{"compound": "nitrided SiO2 layer on (001)-oriented Si", "system": "Si atom (bonded to 3 Si at 2.37 to 2.41 Å; 0.0 Å from the defect's centre; 1.0 Å into the Si from the interface) at a Si dangling bond (backed by three Si) (charge -1; 1.0 Å into the Si from the interface) in a stack", "method": "HSE06 ΔSCF", "remark": "atoms' shifts narrowly missed their lab check; one small model of the interface; the frozen core made Si's shifts 12% too large in test molecules", "core-level Si 2p binding-energy shift (relative to the mean line inside the Si without the defect) [eV]": -1.40}
{"compound": "diamond cubic silicon", "system": "Bi–Ga defect pair (BiSi–GaSi), charge 0, atom: Si with 3 Si at 2.34 Å and 1 Ga at 2.36 Å, 2.4 Å from the defect", "method": "HSE06 ΔSCF on r2SCAN geometries", "remark": "such values missed their lab check; one k-point can split like atoms by about 0.3 eV; the frozen core may make Si's shifts 10 to 20% too large", "core-level Si 2p binding-energy shift (relative to the perfect crystal) [eV]": -0.38}
{"compound": "nitrogen-containing SiO2 on the ±(0001) surfaces of 4H-SiC", "system": "Si atom (bonded to 4 O at 1.61 to 1.65 Å; 2.8 Å from the defect's centre; 2.1 Å into the amorphous SiO2 from the interface at the C face (000-1) of 4H-SiC) at interstitial O (charge 0; 0.5 Å into the 4H-SiC from the interface at the C face (000-1) of 4H-SiC) in a stack", "method": "HSE06 ΔSCF", "remark": "atoms' shifts narrowly missed their lab check; one small model of the interface; a lower structure may be missing; the frozen core made Si's shifts 12% too large in test molecules", "core-level Si 2p binding-energy shift (relative to the same atom without the defect) [eV]": 0.05}